DFT results

crystal  symmetry  case  functional  remark  result
rhombohedral La$_{4}$Sc  R$\bar{3}$m  at 2 GPa  r²SCAN+D3(BJ)-ATM  -  density of states within about 0.2 eV of the Fermi level 1.448 states/eV per atom
tetragonal TaTi$_{2}$Zn  P4/mmm  -  hybrid DFT (HSE06)  -  density of states within about 0.2 eV of the Fermi level 0.963 states/eV per atom; mean Fermi velocity 3.484 10⁵ m/s
C54 Si$_{2}$Ti  -  -  AM05  -  density of states within about 0.2 eV of the Fermi level 0.366 states/eV per atom
rhombohedral C$_{2}$Ge$_{3}$Si$_{5}$  R3m  at 4 GPa  optPBE-vdW  -  density of states within about 0.2 eV of the Fermi level 0.136 states/eV per atom
CoPdSi  F-43m  on the lattice of IrPdSi  DFT (PBEsol)  -  density of states within about 0.2 eV of the Fermi level 0.732 states/eV per atom; mean Fermi velocity 3.834 10⁵ m/s; largest spin moment on one atom 0.000 μB; Drude plasma energy (mean over directions) 4.890 eV; resistivity times mean free path, ρλ (mean over directions) 9.781 10⁻¹⁶ Ω m²
tetragonal BaSbSc  P4/nmm  -  SOGGA  -  density of states within about 0.2 eV of the Fermi level 1.458 states/eV per atom
trigonal Ag$_{2}$Ga$_{2}$LaMg  P$\bar{3}$m1  -  DFT (r2SCAN)  -  density of states within about 0.2 eV of the Fermi level 0.541 states/eV per atom
Zr2N  P-3m1  -  rev-vdW-DF2  -  density of states within about 0.2 eV of the Fermi level 1.018 states/eV per atom; mean Fermi velocity 2.553 10⁵ m/s; energy relative to the P42/mnm structure 49.64 meV/atom
trigonal BaLaSi$_{2}$Zn$_{2}$  P$\bar{3}$m1  +1% biaxial strain in the (0001) plane  MS1  -  density of states within about 0.2 eV of the Fermi level 0.515 states/eV per atom
orthorhombic CNZr$_{4}$  Cmmm  +2% biaxial strain in the (010) plane  hybrid DFT (HSE06)  -  density of states within about 0.2 eV of the Fermi level 0.431 states/eV per atom; energy relative to the unstrained cell 15.70 meV/atom; mean in-plane stress, positive in tension 7.306 GPa
orthorhombic HfN$_{3}$Zr$_{2}$  Immm  -  DFT (r2SCAN)  -  density of states within about 0.2 eV of the Fermi level 0.315 states/eV per atom; Drude plasma energy (mean over directions) 8.145 eV; resistivity times mean free path, ρλ (mean over directions) 7.418 10⁻¹⁶ Ω m²
Pd3Zn  Pm-3m  -1.5% biaxial strain in the (001) plane  DFT (LDA)  -  density of states within about 0.2 eV of the Fermi level 0.979 states/eV per atom; mean Fermi velocity 3.735 10⁵ m/s; energy relative to the unstrained cell 2.873 meV/atom; mean in-plane stress, positive in tension -2.173 GPa
trigonal Al$_{2}$Rh$_{2}$Sn  P$\bar{3}$m1  on the lattice of Rh2In2Sn  optB86b-vdW  -  density of states within about 0.2 eV of the Fermi level 0.498 states/eV per atom
tetragonal GeSe$_{2}$  I4/mcm  -  hybrid DFT (HSE06)  -  density of states within about 0.2 eV of the Fermi level 0.029 states/eV per atom
MgLa2Y  I-4m2  -  hybrid DFT (HSE06)  doubtful: the average over energy may be far from the value at the Fermi level itself, and can even change the other way  density of states within about 0.2 eV of the Fermi level 1.178 states/eV per atom
TaAu3Zn2  P4/mmm  -  HSEsol  -  density of states within about 0.2 eV of the Fermi level 0.313 states/eV per atom
tetragonal CaLi$_{2}$Pt  P4/mmm  on the lattice of CaPtAu2  hybrid DFT (HSE06)  -  density of states within about 0.2 eV of the Fermi level 0.298 states/eV per atom
tetragonal InTa$_{3}$  P4/mmm  +0.8% uniaxial strain along [001]  DFT (LDA)  -  density of states within about 0.2 eV of the Fermi level 0.566 states/eV per atom; mean Fermi velocity 3.613 10⁵ m/s; energy relative to the unstrained cell 0.339 meV/atom; uniaxial stress, positive in tension 1.077 GPa
cubic Fe$_{2}$Gd  F$\bar{4}$3m  -  DFT (PBEsol)  -  density of states within about 0.2 eV of the Fermi level 1.105 states/eV per atom; spin polarisation near the Fermi level -13.25 %; largest spin moment on one atom 7.267 μB
NbWRuCu  Pmm2  -  BEEF-vdW  -  density of states within about 0.2 eV of the Fermi level 0.840 states/eV per atom; mean Fermi velocity 3.344 10⁵ m/s
NbSi  Pnma  -  rev-vdW-DF2  -  density of states within about 0.2 eV of the Fermi level 0.563 states/eV per atom
SrLuO4  Cm  -  WC  doubtful: a missing or small moment may come from starting with too little spin, or none  density of states within about 0.2 eV of the Fermi level 0.978 states/eV per atom
Ag7In  Fm-3m  -  HSEsol+SOC  -  density of states within about 0.2 eV of the Fermi level 0.160 states/eV per atom
hexagonal AlN$_{2}$Nb$_{4}$Ru  P$\bar{6}$m2  -  r²SCAN+D3(BJ)-ATM  -  density of states within about 0.2 eV of the Fermi level 0.493 states/eV per atom
cubic Ni$_{5}$Ta  F$\bar{4}$3m  -  DFT (r2SCAN)  -  density of states within about 0.2 eV of the Fermi level 0.691 states/eV per atom
trigonal C$_{4}$MoSi$_{2}$Ti  P3m1  at 4 GPa  r²SCAN+SOC  -  density of states within about 0.2 eV of the Fermi level 0.224 states/eV per atom
trigonal CMo$_{3}$N$_{3}$Zr  P3m1  on the lattice of TiMo3CN3  DFT (r2SCAN)  -  density of states within about 0.2 eV of the Fermi level 0.357 states/eV per atom
hexagonal Ag$_{3}$LaPd$_{2}$  P6/mmm  -  BLYP  -  density of states within about 0.2 eV of the Fermi level 0.358 states/eV per atom
trigonal Ag$_{2}$MgNi$_{3}$  P$\bar{3}$m1  on the lattice of MgPd3Ag2  SCAN  -  density of states within about 0.2 eV of the Fermi level 0.903 states/eV per atom
tetragonal CoNNi$_{2}$Pd  P4/mmm  -  DFT (PBEsol)  -  density of states within about 0.2 eV of the Fermi level 1.183 states/eV per atom; spin polarisation near the Fermi level -60.34 %; shear modulus (Hill average) 90.43 GPa; Young's modulus (Hill average) 240.9 GPa; elastic constant C11 387.6 GPa; elastic constant C12 159.7 GPa
tetragonal Bi$_{2}$GaIn  I$\bar{4}$2d  -  GAM  -  density of states within about 0.2 eV of the Fermi level 0.135 states/eV per atom
Ti3WIr2  P4/mmm  -  DFT (PBEsol)  -  density of states within about 0.2 eV of the Fermi level 0.701 states/eV per atom; Drude plasma energy (mean over directions) 3.915 eV; Drude plasma energy (in the basal plane) 4.254 eV; Drude plasma energy (along c) 3.128 eV; resistivity times mean free path, ρλ (mean over directions) 12.95 10⁻¹⁶ Ω m²; resistivity times mean free path, ρλ (in the basal plane) 10.65 10⁻¹⁶ Ω m²